compound; space group; case; theory; result
tetragonal CuO (cupric oxide); P42/mmc; -; WC; D(E) averaged from about 0.4 eV below to about 0.4 eV above EF 0.575 states/eV per atom
CoNiCuAl3; P4mm; Au substituting for Ni, 1 in 4; hybrid DFT (HSE06); "D(E) averaged from about 0.4 eV below to about 0.4 eV above EF 0.228 states/eV per atom; spin polarisation of the electronic states near the Fermi level -11.82 %; total spin moment per cell 3.242 μ_B; highest spin moment of any atom 1.216 μ_B"
YScO3; R-3; (10-11) surface, 18.2 Å film; DFT (PBEsol); conduction band minimum below the vacuum level 1.43 eV
tetragonal In2NiPd9; P4/mmm; Ag_Pd (site 3 of 4), substitution level 1/18; DFT (PBEsol); "a-axis lattice constant 3.973 Å; lattice constant c 11.43 Å; mean dopant-site bond length (CN = 12) 2.805 Å; ΔV/V (per-atom volumes) 0.611 %"